We ran HSE06@PBE on TaAsO5 (Pnma) (shear strain of +3.6% between the [100] and [001] directions) and found that its calculated smallest valence-to-conduction band gap at the same k-point is 4.909 eV.

We ran WC on tetragonal SrRuO3 (I4/mcm) (remark: doubtful: it includes the strain energy of another functional's geometry) and found that its ΔE (vs. Cmcm phase) is -27.01 meV per atom.

When ordered Mg0.8Cd0.2S (R3m) is calculated with PBE, the directionally averaged hole effective mass (harmonic mean) is 0.638 m_e.

When Sc3InGa2N6 (P3m1) (biaxially strained by -3.6% in the (0001) plane) is calculated with r2SCAN+rVV10+SOC, the calculated bandgap energy is 1.12 eV.

When Ti2N2O (Cmc21) is calculated with MACE-MPA-0 (machine-learned potential), the bulk elastic modulus is 69 GPa.

We ran r2SCAN on RbCrTi3O8 (Cm) and found that its maximum atom-resolved spin moment is 2.850 Bohr magnetons.

We ran PBE on Hf3Nb3Al2C4 (P-3m1) (uniaxial [0001] strain of -0.75%) and found that its density of states N(E) averaged over approximately E_F ± 0.4 eV is 0.320 states/eV per atom, its elastic strain energy is 0.787 meV per atom and its uniaxial stress σ (positive in tension) is -1.974 GPa.

We ran LDA on ordered Hf0.25Ti0.75N (Pm-3m) and found that its density of states N(E) averaged over approximately E_F ± 0.2 eV is 0.409 states/eV per atom, its G_VRH is 199.4 GPa, its Hill Young's modulus E_H is 491.3 GPa, its second-order elastic constant C11 is 687.9 GPa, its second-order elastic constant C12 is 113.9 GPa and its second-order elastic constant C44 is 155.8 GPa.